First-principles data

MnFeZn4 (P4/mmm, tetragonal), +1.6% uniaxial strain along [100] / TM / calculated electronic band gap: 0.0 eV